DFT results

tetragonal Li2SrCaN2 in P-4m2 / HSE06 / calculated least direct gap: 2.16 eV
cubic Pu3PbB in Pm-3m / r²SCAN / volume: 25 Å³/atom
tetragonal LaPdAuInSn in P4/nmm / r²SCAN / density: 9.57 g/cm³ / energy above competing phases: 6 meV/atom / cohesive energy: 4.22 eV/atom / states at Fermi level: 0.55 per eV per atom
orthorhombic manganese selenite (MnSeO3) in Pnma / r²SCAN+U / largest atomic moment: 4.27 μB / magnetisation: 0.00 T / lead of parallel spins over the best other order: -14 meV per magnetic atom; vs expt.: ordered moment 4.64 μB (perovskite, for Mn, 2.6 K, neutron powder diffraction)
tetragonal cesium hexabromobismuthate(III) (Cs3BiBr6) in I4/m / r²SCAN+rVV10 / density: 4.11 g/cm³ / energy above competing phases: 62 meV/atom / cohesive energy: 2.95 eV/atom
orthorhombic K2PtTe2 in Immm / PBE / volume: 34 Å³/atom
tetragonal zinc arsenide (Zn3As2) in P4_2/nmc / HSE06 / net magnetic moment: 0.0 μB/atom
Ni2Zn2Ge in I4/mmm / r²SCAN / formation energy: -0.1 eV/atom